Computed values

When Mg₂TiRh₅B₂ (No. 127) is calculated with r2SCAN, the colour parameter L* is 75, the redness (a*) is -2, the b* coordinate in CIELAB colour space is -3 and the C*_ab is 4.
We ran r2SCAN on Ta₅Mo (No. 12) and found that its colour parameter L* is 74, its redness (a*) is 3, its b* coordinate in CIELAB colour space is -1 and its C*_ab is 3.
When YPdCuGe₂ (No. 119) is calculated with r2SCAN, the colour parameter L* is 74, the redness (a*) is 3, the b* coordinate in CIELAB colour space is 4 and the C*_ab is 5.
We ran r2SCAN on ZrMoC2 (R-3m) and found that its colour parameter L* is 76, its redness (a*) is -3, its b* coordinate in CIELAB colour space is 6 and its C*_ab is 7.
When Mg₅Sn₆ (No. 71) is calculated with r2SCAN, the colour parameter L* is 93, the redness (a*) is -3, the b* coordinate in CIELAB colour space is 30 and the C*_ab is 30.
We ran r2SCAN on TiRh₂Ir (No. 123) and found that its colour parameter L* is 84, its redness (a*) is 1, its b* coordinate in CIELAB colour space is -3 and its C*_ab is 3.
When Sc₄NiGa (No. 11) is calculated with r2SCAN, the colour parameter L* is 75, the redness (a*) is 4, the b* coordinate in CIELAB colour space is 3 and the C*_ab is 5.
When Ba₄BiAs₂ (No. 122) is calculated with r2SCAN+rVV10, the colour parameter L* is 65, the redness (a*) is -3, the b* coordinate in CIELAB colour space is 3 and the C*_ab is 4.
We ran r2SCAN on BaSrRh₂N₂ (No. 115) and found that its colour parameter L* is 66, its redness (a*) is 19, its b* coordinate in CIELAB colour space is -7 and its C*_ab is 20.
We ran r2SCAN on Tc2C (P63/mmc) and found that its colour parameter L* is 82, its redness (a*) is -4, its b* coordinate in CIELAB colour space is -2 and its C*_ab is 5.
When CaTaIr (P4/nmm) is calculated with r2SCAN, the colour parameter L* is 71, the redness (a*) is -3, the b* coordinate in CIELAB colour space is 9 and the C*_ab is 10.
We ran r2SCAN on MgVRuRh (No. 216) and found that its colour parameter L* is 84, its redness (a*) is 2, its b* coordinate in CIELAB colour space is -1 and its C*_ab is 2.
When Sr₂Cu₄GaSn₃ (No. 115) is calculated with r2SCAN, the colour parameter L* is 80, the redness (a*) is 2, the b* coordinate in CIELAB colour space is 20 and the C*_ab is 21.
When Ru₃Zn (No. 187) is calculated with r2SCAN, the colour parameter L* is 88, the redness (a*) is 0.00, the b* coordinate in CIELAB colour space is 4 and the C*_ab is 4.
We ran r2SCAN on Pd3PtBi2 (Immm) and found that its colour parameter L* is 84, its redness (a*) is -1, its b* coordinate in CIELAB colour space is 4 and its C*_ab is 4.
We ran r2SCAN on Ti₃Zn₂ (No. 139) and found that its colour parameter L* is 79, its redness (a*) is 0.00, its b* coordinate in CIELAB colour space is 5 and its C*_ab is 5.
We ran r2SCAN+rVV10 on CaZnSb₂ (No. 62) and found that its colour parameter L* is 69, its redness (a*) is 5, its b* coordinate in CIELAB colour space is -13 and its C*_ab is 14.
When NiPdIn₄ (No. 140) is calculated with r2SCAN, the colour parameter L* is 80, the redness (a*) is 2, the b* coordinate in CIELAB colour space is -5 and the C*_ab is 5.
When Sc₃AgC (No. 140) is calculated with r2SCAN, the colour parameter L* is 74, the redness (a*) is -2, the b* coordinate in CIELAB colour space is -3 and the C*_ab is 3.
When HfVMn4 (R3m) is calculated with r2SCAN, the colour parameter L* is 80, the redness (a*) is 0.00, the b* coordinate in CIELAB colour space is 2 and the C*_ab is 2.
We ran r2SCAN on SrPd4SbP2 (P4/mmm) and found that its colour parameter L* is 69, its redness (a*) is 13, its b* coordinate in CIELAB colour space is 7 and its C*_ab is 15.
We ran r2SCAN on Nb₂Mo₃ (No. 139) and found that its colour parameter L* is 82, its redness (a*) is 1, its b* coordinate in CIELAB colour space is 0.00 and its C*_ab is 1.
We ran r2SCAN on TiNbMo6 (Amm2) and found that its colour parameter L* is 82, its redness (a*) is -1, its b* coordinate in CIELAB colour space is 1 and its C*_ab is 2.
We ran r2SCAN on La₃YNi₄ (No. 25) and found that its colour parameter L* is 80, its redness (a*) is -1, its b* coordinate in CIELAB colour space is 2 and its C*_ab is 2.
We ran r2SCAN on YSc₂In (No. 119) and found that its colour parameter L* is 78, its redness (a*) is -1, its b* coordinate in CIELAB colour space is 6 and its C*_ab is 6.
When PdPt₄Ag (No. 123) is calculated with r2SCAN, the colour parameter L* is 88, the redness (a*) is 1, the b* coordinate in CIELAB colour space is 4 and the C*_ab is 4.
We ran r2SCAN on Sc₄IrGe₈ (No. 25) and found that its colour parameter L* is 78, its redness (a*) is 0.00, its b* coordinate in CIELAB colour space is 0.00 and its C*_ab is 0.00.
We ran r2SCAN on ScTa2Ru (Immm) and found that its colour parameter L* is 80, its redness (a*) is -1, its b* coordinate in CIELAB colour space is 0.00 and its C*_ab is 1.
When La₂Pt₄Al₃Sn (No. 115) is calculated with r2SCAN, the colour parameter L* is 78, the redness (a*) is -1, the b* coordinate in CIELAB colour space is 7 and the C*_ab is 7.
When Sc3Ru2Ir (P4/mmm) is calculated with r2SCAN, the colour parameter L* is 69, the redness (a*) is -2, the b* coordinate in CIELAB colour space is 2 and the C*_ab is 3.
When Ba₃Pt₂Sb₃ (No. 63) is calculated with r2SCAN+rVV10, the colour parameter L* is 71, the redness (a*) is 0.00, the b* coordinate in CIELAB colour space is 7 and the C*_ab is 7.
We ran r2SCAN on BaSr₄Al₅Sn (No. 187) and found that its colour parameter L* is 78, its redness (a*) is -3, its b* coordinate in CIELAB colour space is 4 and its C*_ab is 5.